Computed values

Compound; System; Theory; Remark; Result
initially bare Al(100), after adsorbing 3.1 O per nm²; 1.27 nm² cell; r2SCAN+rVV10; "a rebuilt layer, which a real surface needn't reach; from a provisional projection"; "back-bond strength as mean ICOHP before modification, Al–Al bonds that stay intact at surface Al bonding to 1 added O -2.09 eV; ICOHP_avg,after of retained Al–Al back bonds for surface Al coordinated by 1 added O -1.70 eV"
initially bare (101̄0)-oriented AlN after a surface uptake of 2.2 × 10¹⁴ HCl/cm²; simulation cell with a 0.93 nm² cross-section parallel to the surface; r2SCAN+rVV10; from a provisional projection; "mean ICOHP in the starting surface of the nitrogen–aluminum back bonds that remain intact, surface N subsequently bonded to 1 added H -6.81 eV; mean ICOHP of remaining nitrogen–aluminum back bonds after the modification at surface N attached to 1 added H -5.52 eV"
α-Al₂O₃(0001) following HCl adsorption on the bare surface to θ = 0.7 nm⁻²; simulation cell with a 1.37 nm² cross-section parallel to the surface; r2SCAN+rVV10; from a provisional projection; "mean ICOHP in the starting surface of the oxygen–aluminum back bonds that remain intact, surface O subsequently bonded to 1 added H -5.83 eV; mean ICOHP of remaining oxygen–aluminum back bonds after the modification at surface O attached to 1 added H -4.03 eV"
initially bare RuAl(110), after adsorbing 23.9 H per nm²; 1.00 nm² cell; r2SCAN+rVV10; "from a provisional projection; r2SCAN+rVV10's magnetism here may be an artefact"; "mean ICOHP in the starting surface of the ruthenium–aluminum back bonds that remain intact, surface Ru subsequently bonded to 4 added H -1.94 eV; mean ICOHP of remaining ruthenium–aluminum back bonds after the modification at surface Ru attached to 4 added H -1.56 eV"